First-principles data

SnB2TiS6 (R-3), -0.5% biaxial strain in the (0001) plane / HSE / computed smallest direct gap 1.207 eV / energy relative to the unstrained cell 0.369 meV/atom / mean in-plane stress, positive in tension -0.585 GPa
double perovskite MgLa$_{2}$GeO$_{6}$ / HSE / computed smallest direct gap 6.109 eV
ScInW$_{2}$O$_{8}$ (P$\bar{3}$m1, No. 164) / WC / computed smallest direct gap 3.364 eV
Rb$_{2}$CdF$_{2}$I$_{2}$ (I4/mmm, No. 139) / HSE / computed smallest direct gap 3.721 eV
Ga2AlNP2 (Imm2), at 2 GPa / r2SCANh / computed smallest direct gap 1.287 eV
BeMgSn$_{2}$As$_{4}$ (I$\bar{4}$, No. 82) / Hartree-Fock / computed smallest direct gap 6.677 eV
ordered MgSiP$_{0.5}$Sb$_{0.5}$As (C2, No. 5), -3% (001) biaxial strain / DFT-LDA / computed smallest direct gap 0.768 eV
Ag$_{3}$NbS$_{2}$TeSe (Cm, No. 8), +1% (001) biaxial strain / vdW-DF3-opt1 / computed smallest direct gap 1.677 eV
ordered Mg$_{0.5}$Zn$_{0.5}$InF$_{3}$ (Fm$\bar{3}$m, No. 225) / GGA-PBEsol / computed smallest direct gap 2.630 eV
TiSe$_{2}$I$_{2}$ (C2/m, No. 12), at the lattice parameters of ZrSe$_{2}$I$_{2}$ / DFT-LDA / computed smallest direct gap 0.641 eV
LiTlS (P3m1, No. 156), shear strain of +2.25% between the [0001] and [1$\bar{1}$00] directions / DFT-LDA / computed smallest direct gap 1.742 eV
RbNaMgSe$_{2}$ (I$\bar{4}$m2, No. 119), at the lattice parameters of RbNaCdSe$_{2}$ / mBEEF / computed smallest direct gap 3.057 eV
SnHg$_{4}$Se$_{5}$ (I$\bar{4}$, No. 82), at the lattice parameters of SnCd$_{4}$Se$_{5}$ / HSE / computed smallest direct gap 1.380 eV
Sc$_{2}$S$_{3}$ (C2/m, No. 12) / GGA-PBEsol / computed smallest direct gap 1.399 eV; vs experimental value: Sc2S3 (Fddd): band gap = 2.8 eV
Ga$_{4}$Al$_{3}$P$_{3}$Sb$_{4}$ (R3m, No. 160) / HISS / computed smallest direct gap 0.502 eV / hole mass (harmonic mean over directions) 0.222 m_e
ordered TiPdGe$_{0.5}$Si$_{0.5}$ (R3m, No. 160) / r2SCAN+rVV10 / computed smallest direct gap 1.335 eV